Simulation summary

Calculations on an O atom (bonded to 1 In, 2 Ga and 1 Zn; 2.99 Å from the defect) at an O vacancy holding one H (charge +1; as H on metal; the missing O was bonded to 1 Ga and 2 Zn; nearest metals Ga at 1.8 Å, Zn at 1.9 Å, Zn at 2.3 Å, Zn at 2.6 Å and Ga at 3.3 Å) in amorphous In-Ga-Zn oxide (In:Ga:Zn = 1:3:6) with HSE06 on r2SCAN geometries (remark: such values missed their lab check; a learned potential made the glass) yield a quadrupole coupling C_Q of ¹⁷O of 3.87 MHz.

With r2SCAN+rVV10, we obtain for Hf0.5Zr0.5O2:Al (6.25 cat%) in the monoclinic P21/c phase with compensating V_O on 1.56% of sites (Hf15Zr15Al2O63 SQS supercell, one configuration, matched to the polar phase's (001) plane at +3% biaxial strain, own lowest-energy orientation) an effective coordination number of O of 3.3 and a mean bond length of O of 2.116 Å.

With DFT-r2SCAN, we obtain for bulk ZnO (P63mc) in which bromine occupies 2.78% of the oxygen positions (impurity density 1.2×10²¹ cm⁻³) (neutral dopants in a periodic supercell, undoped r2SCAN lattice parameters) (remark: the same calculation in HSE06 missed its lab check) a change from spin-orbit coupling in the optical effective mass (undoped host with as many electrons in rigid bands) of 0.0 %.

With HSE06 ΔSCF on r2SCAN+rVV10 geometries, we obtain for an O atom (bonded to C, and to Si of the surface) of intact adsorbed EtCOOH on bare Si(100), with buckled dimers (p(2×2)) (coverage 0.85 per nm²) (remark: not checked against measurements) a core-level O 1s binding-energy shift (relative to O bonded to C in gaseous EtCOOH) of -2.02 eV.